TaPtSe3Te [Cm] / r²SCAN+D3(BJ) (remark: doubtful: the average over energy may be far from the value at the Fermi level itself, and can even change the other way) / mean density of states in a window of roughly ±0.2 eV centred on E_F 0.551 states/eV per atom
β-ditantalum nitride / TM / mean density of states in a window of roughly ±0.2 eV centred on E_F 0.327 states/eV per atom
MnCo2Ge [Fm-3m], at 5 GPa / HISS / mean density of states in a window of roughly ±0.2 eV centred on E_F 0.489 states/eV per atom / DOS spin polarization near E_F -56.17 % / maximum site-projected spin moment 4.059 μ_B [measured: MnCo2Ge (L21, Fm-3m) at ambient pressure: ordered moment = 3.6 μB (for Mn)]
CuBiOTe [P4/nmm, #129] / rev-vdW-DF2 / mean density of states in a window of roughly ±0.2 eV centred on E_F 0.111 states/eV per atom
NiCu2 [I4/mmm, #139], -0.8% uniaxial strain along [110] / optPBE-vdW / mean density of states in a window of roughly ±0.2 eV centred on E_F 0.679 states/eV per atom / ⟨v_F⟩ 4.414 10⁵ m/s / elastic strain energy 0.194 meV per atom / uniaxial normal stress (compression negative) -0.669 GPa
V6CoSe2 [P-62m] / SCAN / mean density of states in a window of roughly ±0.2 eV centred on E_F 0.964 states/eV per atom
Pb2BiNbO6 [P4/mmm, #123] / HSE06 / mean density of states in a window of roughly ±0.2 eV centred on E_F 0.110 states/eV per atom
LaRhPb3 [I4mm, #107] / r²SCAN+rVV10+SOC / mean density of states in a window of roughly ±0.2 eV centred on E_F 0.337 states/eV per atom
MgY2Ag [Fm-3m, #225] / HSE06 / mean density of states in a window of roughly ±0.2 eV centred on E_F 0.747 states/eV per atom / ⟨v_F⟩ 4.395 10⁵ m/s / G_Hill 25.53 GPa / E_VRH 65.84 GPa / elastic constant C11 73.12 GPa / elastic constant C12 41.67 GPa
Hf3ZrC4 [P4/mmm, #123] / WC / mean density of states in a window of roughly ±0.2 eV centred on E_F 0.144 states/eV per atom
PtNi2Al3 [P4/mmm] / r²SCAN / mean density of states in a window of roughly ±0.2 eV centred on E_F 0.368 states/eV per atom / free-carrier plasma energy averaged over all directions 6.769 eV / intraband plasma energy for polarisation parallel to the basal plane 7.029 eV / Drude plasma frequency for light polarized along c 6.214 eV / directionally averaged resistivity–mean free path product 8.480 10⁻¹⁶ Ω m² / in-plane ρλ product 7.863 10⁻¹⁶ Ω m²
TaCu2Zn3 [P4/mmm] / LDA / mean density of states in a window of roughly ±0.2 eV centred on E_F 0.374 states/eV per atom